Computed values

formula	symmetry	case	theory	remark	calculated band gap Eg [eV]	lab value
InSnS3	C2/m	-	HSE06+D3(BJ)	-	1.40	-
S2Se3Te3Ti4	Pm	-	HSE	-	0.55	-
84R-silicon carbide	R3m	-	r²SCAN50	-	5.44	SiC (6H, P63mc): band gap 2.86 eV (298 K, indirect)
B6Co21Mn2	Fm-3m	P = 6 GPa	r²SCAN	-	0.00	-
BiOI	-	sheet, +2.25% biaxial strain in its plane	WC	-	1.28	-
CGe4Si4Sn	Cm	-	HSE	-	0.00	-
sulfur	P2_1/c	P = 1.5 GPa	HSE06+D3	-	3.25	S (Fddd) at ambient pressure: band gap 2.65 eV (298 K)
CoRu2Si	F-43m	fixed Fe2CoSi cell	HSE	-	0.00	-
ZrTaMo2S8	Pmm2	-	GFN1-xTB (tight binding)	doubtful: it relaxed to a cell whose proportions differ from the given one's by over 8%	0.00	-
BAl2P2As	P3m1	-	r²SCAN	-	1.24	-
CdS2Zn	P-4m2	+1.6% biaxial strain parallel to (110), zero out-of-plane strain	HSE06@PBE	-	2.35	-
O6Pb2RuTa	P4/mmm	-	AM05	-	0.00	-
Co2IrRuSi4	Pmmm	-	r²SCAN	-	0.00	-
Ca2Ta2O7	Fd-3m	+1.6% uniaxial strain along [111]	HSE	-	3.75	-
SbNSe	P21/c	+1% biaxial strain in the (001) plane	HSE06+D3(BJ)	-	1.57	-
CrSe4Zr	P2/m	-	HSE	-	0.00	-